Calculated properties

crystal	symmetry	method	mean free path of electrons at 300 K in r2SCAN [nm]
ScTe	P63/mmc	phonons alone in r2SCAN, at 300 K	4.2
tetragonal CsCu4S3	P4/mmm	phonons alone in r2SCAN, at 300 K	3.1
PrPd2Al3	P6/mmm	phonons alone in r2SCAN, at 300 K	9.3
rhombohedral KCu2Si	R-3m	phonons alone in r2SCAN, at 300 K	8.6
Hf3AlC2 MAX phase	P63/mmc	phonons alone in r2SCAN, at 300 K	11.8
hexagonal BaAlSi	P-6m2	phonons alone in r2SCAN, at 300 K	3.2
Rh2IrZnAl2	P-3m1	phonons alone in r2SCAN, at 300 K	56.7
cubic LiIrZnAl	F-43m	phonons alone in r2SCAN, at 300 K	14.3